Simulation summary

| crystal | symmetry | case | method | remark | result |
|---|---|---|---|---|---|
| PdCoO2 delafossite | - | - | PBEsol+DMFT | - | maximum dynamically screened moment of a d shell in the paramagnetic state 0.097 μB; largest instantaneous d-electron local moment 1.031 μB |
| MgNi2Te3 | P6322 | - | r2SCAN | doubtful: the cell and its end members may not have kept one structure | mixing energy relative to MgTe and NiTe in the P63/mmc structure 187.4 meV/atom |
| Ta3GeSi5 | - | (001) film, ~13 Å slab cut parallel to {0001} of the hexagonal parent structure, with Pt occupying the outermost Si sites | optB88-vdW | - | density of electronic states g(E) within roughly 0.2 eV on either side of the Fermi level 0.540 states/eV per atom |
| CaPdPtGe2 | P4/nmm | - | PET-MAD-S 1.6 (machine-learned potential) | - | isotropic shear modulus μ (Hill approximation) 21.36 GPa; Hill-averaged Young's modulus 59.45 GPa; C11 126.8 GPa; C12 53.97 GPa; C13 86.79 GPa; C33 130.1 GPa |